First-principles data

Formula  System  Functional  Remark  EB(O 1s) (adsorbate-free surface E_vac = 0, calibrated to one experimental line) [eV]  Oxygen 1s core-electron binding energy shift (ΔCEBE) from the same level in the substrate [eV]
aminated (001) surface of monoclinic HfO₂ with 3.8 bridging NH₂ and 3.8 bridging OH groups per nm²  O atom (bonded to N of the surface) of reacted O3 (split into HO2 (with H from the slab, on Hf) and H2NO (with NH2 from the slab, with no bond to the surface)), 0.95 nm⁻² coverage  HSE06 ΔSCF on r2SCAN+rVV10 geometries  its lab check passed, but had no case like this; the surface is metastable, as it has a lower form; other products may be lower; less sure, as electrons probably drifted into a level that the hole pulls down  537.39  2.70
α-cristobalite SiO2(101) with 4.9 single silanols per nm²  surface O atom (bonded to Si, and to V of the adsorbate; level with the adsorbate-free surface's top heavy atom) beside the adsorbed product of the step O-VOCl2* + H → O-VOCl* + HCl (earlier: VOCl3 binds at O-H and loses Cl as HCl), coverage 0.61 per nm²  HSE06 ΔSCF on r2SCAN+rVV10 geometries  its lab check passed, but had no case like this; the product may have lower forms  536.94  -1.01